Calculated properties

At the HSE06+D3 level, lutetium bromide (LuBr₃) [P6₃/m] shows a volume of 35.6 Å³/atom.
At the r²SCAN level, the Pd-Au-Pt compound Pd₆AuPt [P4/mmm] shows a volume of 15.2 Å³/atom.
According to r²SCAN, ZnPb₅S₂Te₄ [Cm] has a volume of 33.7 Å³/atom.
According to LDA, CdAt₂ [R3̄m] has a volume of 37.1 Å³/atom.
At the MACE-MPA-0 (machine-learned potential) level, sodium lanthanum hafnium oxide (NaLaHf₂O₆) [P4/mmm] shows a volume of 13.8 Å³/atom.
At the HSE06 level, Al₂AgAsSe₂ [I4̄m2] shows a volume of 24.2 Å³/atom.
At the PBEsol level, ordered Ta₀.₅Nb₀.₅N [Pmma] shows a volume of 10.4 Å³/atom.
At the r²SCAN level, the Ni-Ru compound NiRu₇ [Fm3̄m] shows a volume of 13.3 Å³/atom.